* BaCuAsSe₃ in P2₁/m: r2SCAN+rVV10 modulus of the copper nuclear quadrupole coupling e²Qq/h 8.67 MHz, highest zero-field quadrupole resonance frequency of the Cu nuclei 4.45 MHz, V$_{zz}$ at the As nucleus -4.62 ×10²¹ V/m², EFG asymmetry parameter η at the As site 0.37, modulus of the arsenic nuclear quadrupole coupling e²Qq/h 34.8 MHz, highest zero-field quadrupole resonance frequency of the As nuclei 17.8 MHz
* strontium calcium silicide (SrCaSi) in No. 129: r²SCAN modulus of the calcium nuclear quadrupole coupling e²Qq/h 0.332 MHz, highest zero-field quadrupole resonance frequency of the Ca nuclei 0.071 MHz, V$_{zz}$ at the Si nucleus 0.48 ×10²¹ V/m², EFG asymmetry parameter η at the Si site 0.00
* intermetallic SrPdIn in No. 57: r²SCAN modulus of the palladium nuclear quadrupole coupling e²Qq/h 138 MHz, highest zero-field quadrupole resonance frequency of the Pd nuclei 41.3 MHz, V$_{zz}$ at the In nucleus -8.19 ×10²¹ V/m², EFG asymmetry parameter η at the In site 0.30, modulus of the indium nuclear quadrupole coupling e²Qq/h 153 MHz, highest zero-field quadrupole resonance frequency of the In nuclei 25.3 MHz
* cesium lithium bismuth antimonide (Cs$_{2}$Li$_{4}$BiSb) in No. 25: r2SCAN+rVV10 modulus of the antimony nuclear quadrupole coupling e²Qq/h 80.4 MHz, highest zero-field quadrupole resonance frequency of the Sb nuclei 23.7 MHz